First-principles data

## Sc$_6$Cu$_4$AlIn [I4/mmm, tetragonal]
BLYP results
remark: doubtful: it includes the strain energy of another functional's geometry
energy of mixing from Sc3Cu2Al and Sc3Cu2In in the P4/mmm structure: 7.021 meV/atom